Computed values

(10-10) Al$_{2}$N$_{3}$Sc surface (No. 164), 9.1 Å thick film by PBE => specific surface energy 1.18 J/m^2
(0001) 2H-Ag surface, 19.1 Å thick film by PBE => specific surface energy 0.75 J/m^2 [experiment: Ag (Fm-3m): mean surface energy 1.14 J/m² (crystal-vapour)]
(111) Pd surface, 17.9 Å thick film by rSCAN (remark: doubtful: it includes the strain energy of another functional's geometry) => specific surface energy 1.49 J/m^2 [experiment: Pd (fcc, Fm-3m): mean surface energy 2.1 J/m²]
(110) InP surface, 12.5 Å thick film by PBE+D3(BJ) (remark: doubtful: it includes the strain energy of another functional's geometry) => specific surface energy 0.82 J/m^2 [experiment: surface energy 0.86 J/m² (single crystal, (110) face, indentation bend fracture)]
Ru5Pt (Pmmn), (010) surface, 12.9 Å film by r2SCAN => specific surface energy 3.15 J/m^2
(11-20) AlAsGaSb surface (No. 156), 8.4 Å thick film by MACE-MPA-0 (machine-learned potential) => specific surface energy 0.42 J/m^2
(11-20) CdF$_{4}$Sr surface (No. 166), 5.9 Å thick film by LDA (remark: doubtful: it includes the strain energy of another functional's geometry) => specific surface energy 0.70 J/m^2
PtNi3 (C2/m), (100) surface, 12.7 Å film by r2SCAN (remark: doubtful: it includes the strain energy of another functional's geometry) => specific surface energy 1.90 J/m^2
(010) CoHfNiSi$_{2}$ surface (No. 12), 5.5 Å thick film by r2SCAN => specific surface energy 2.57 J/m^2
(100) Al$_{4}$CuRu surface (No. 129), 8.3 Å thick film by WC (remark: doubtful: it includes the strain energy of another functional's geometry) => specific surface energy 1.44 J/m^2
(001) Nb$_{2}$W$_{5}$ surface (No. 12), 15.7 Å thick film by PET-OMat-S (machine-learned potential) => specific surface energy 3.24 J/m^2
(010) CdIn surface (No. 65), 11.8 Å thick film by PBE => specific surface energy 0.39 J/m^2